First-principles data

Formula & Symmetry & System & Functional & Remark & Result & experimental value \\
\hline
TeSe & C2, monoclinic & - & DFT-PBEsol & - & enthalpy of formation -0.02 eV per atom & - \\
Mn₂CoNiGe₂ & P-6m2, hexagonal & under biaxial strain of -1.5% in the (0001) plane & DFT (LDA) & - & magnetic moment per atom 0.79 μ_B/atom & - \\
NaAlAsI & Fmmm, orthorhombic & - & DFT-PBE & - & maximum distance from Na to its first-shell neighbors 3.517 Å & - \\
ZrNbCN & R3m, rhombohedral & - & DFT-PBE & - & density ρ 7.409 g/cm3; average nearest-neighbour interatomic distance 2.252 Å; a-axis length 3.214 Å; lattice constant c 15.80 Å; mean distance d_avg of the 6 nearest atoms from the Nb site 2.249 Å & - \\
TiNbCo₆ & P-6m2, hexagonal & - & MACE-MPA-0 (machine-learned potential) & - & VRH shear modulus G 78.34 GPa; modulus of elasticity (Hill average) 208.4 GPa; elastic modulus C11 343.4 GPa; elastic modulus C12 164.0 GPa; elastic modulus C13 128.2 GPa; elastic modulus C33 321.4 GPa & - \\
Na2H8AsPO10 & Pm & at 9 GPa & DFT-r2SCAN & - & maximum distance from O to its first-shell neighbors 1.698 Å; volume change -14.98 % & - \\
cubic barium stannate & Pm-3m, cubic & [001] axis strained uniaxially by +1% & DFT-PBEsol & - & calculated direct band gap 1.242 eV & unstrained BaSnO3 (Pm-3m): smallest direct gap = 3.5 eV (single crystal, onset of direct absorption, approximate, ellipsometry) \\
Pt₃Fe & Pm-3m, cubic & lattice parameters set to Ni₃Fe values & DFT-PBE & - & density of states within about 0.2 eV of the Fermi energy 1.084 states/eV per atom; VRH shear modulus G 269.4 GPa; modulus of elasticity (Hill average) 727.1 GPa; elastic modulus C11 1026 GPa; elastic modulus C12 696.3 GPa; elastic modulus C44 374.5 GPa & - \\
TaTiC₂ & P6₃mc, hexagonal & at 5 GPa & DFT-PBEsol & - & density of states within about 0.2 eV of the Fermi energy 0.500 states/eV per atom & - \\
BST50 & Pmm2, orthorhombic & [001] axis strained uniaxially by +0.8% & rigid-ion Morse (force field) & doubtful & strain energy per atom 0.580 meV atom⁻¹; axial stress under uniaxial loading (tensile positive) 1.880 GPa & - \\
PtPb₃S₄ & Cmmm, orthorhombic & - & SevenNet-0 (machine-learned potential) & - & enthalpy of formation -0.35 eV per atom & - \\
PdMn₂ & P-3m1, trigonal & - & DFT-PBE & not the ground state & V/N 14.8 Å³/atom & - \\
VRuSi & P-62m & - & PW91 & doubtful: it includes the strain energy of another functional's geometry & enthalpy of formation -0.44 eV per atom & - \\
AgCrP2Se6 & - & sheet, +3.6% uniaxial strain in its plane, at right angles to a shortest lattice vector & DFT-r2SCAN & - & maximum site-projected spin moment 2.990 Bohr magnetons & - \\
ordered In₀.₂Ga₀.₈P & R3m, rhombohedral & at 1 GPa & SCAN & - & electron band mass 0.21 m_e & - \\
TiSiN₂O & Cc, monoclinic & under biaxial strain of -1.2% in the (010) plane & DFT-PBEsol & - & V/N 14.0 Å³/atom & - \\
In₃P₂As & C222, orthorhombic & - & GFN1-xTB (tight binding) & - & B0 62 GPa & - \\
ordered PbS₀.₅Se₀.₅ & - & 2D sheet, ΔL/L0 = +2% along the in-plane direction orthogonal to a shortest lattice vector, other dimensions clamped & HSE06@PBE & - & calculated direct band gap 1.959 eV & - \\
face-centered cubic nickel & - & - & revPBE & - & magnetic moment per atom 0.62 μ_B/atom & saturation moment per atom = 0.606 μB (fcc, 0 K) \\
In8P3As2Sb3 & Pm & -3% biaxial strain in the (100) plane & DFT-PBEsol & - & V/N 28.2 Å³/atom & - \\
NbRu₃O₈ & Cmmm, orthorhombic & - & WC & doubtful: it includes the strain energy of another functional's geometry & enthalpy of formation -1.53 eV per atom & - \\
GaIn₂AsSb₂ & P3m1, trigonal & - & DFT-PBE & - & density ρ 5.337 g/cm3; average nearest-neighbour interatomic distance 2.696 Å; a-axis length 4.489 Å; lattice constant c 11.01 Å; mean distance d_avg of the 4 nearest atoms from the In site 2.768 Å & - \\
CrTiCN & Pmmm & +4.5% shear strain between [010] and [001] & DFT-PBEsol & - & average nearest-neighbour interatomic distance 2.065 Å; shortest bond length from Cr to its first coordination sphere 2.065 Å; maximum distance from Cr to its first-shell neighbors 2.103 Å & - \\
FeCo₂Cu & P4/mmm, tetragonal & lattice parameters set to FeCo₂Pd values & DFT-PBEsol & - & magnetic moment per atom 1.55 μ_B/atom & - \\
defect chalcopyrite CdGa2Te4 & I-4 & -0.75% uniaxial strain along [001] & DFT-PBE & - & a-axis length 6.269 Å; lattice constant c 11.90 Å; density ρ 5.412 g/cm3; average nearest-neighbour interatomic distance 2.699 Å; shortest bond length from Cd to its first coordination sphere 2.868 Å; maximum distance from Cd to its first-shell neighbors 2.868 Å & unstrained CdGa2Te4 (defect chalcopyrite, I-4): density = 5.9 g/cm³; unstrained CdGa2Te4 (thiogallate, I-4): a = 6.093, c = 11.81 Å \\
LiBiO3 & C2/c & - & DFT-PBE & - & mean distance d_avg of the 6 nearest atoms from the Bi site 2.155 Å & - \\
Ca₂ZrTiO₆ & P4/mmm, tetragonal & - & DFT-PBEsol & - & B0 176 GPa & - \\
Sc2InBN4 & P2/m & - & DFT-PBEsol & - & VRH shear modulus G 59.80 GPa; modulus of elasticity (Hill average) 151.9 GPa; Poisson's ratio (Voigt–Reuss–Hill average) 0.270; vL (polycrystal) 6.527 km s⁻¹; polycrystalline transverse sound velocity 3.664 km s⁻¹ & - \\
cubic sodium bismuthide & - & - & PET-MAD-S 1.6 (machine-learned potential) & - & V/N 27.4 Å³/atom & - \\
Sc₂AlGaO₆ & Cm, monoclinic & under biaxial strain of +1.2% in the (010) plane & DFT-PBE & - & strain energy per atom 3.247 meV atom⁻¹; average in-plane normal stress (+ tensile, − compressive) 4.100 GPa & - \\
matlockite PbFCl & P4/nmm & - & DFT (LDA) & - & enthalpy of formation -1.99 eV per atom & formation enthalpy = -534.7 kJ/mol (298 K) \\
GaInP2 & C2/m & - & DFT-PBE & - & enthalpy of formation 0.00 eV per atom & - \\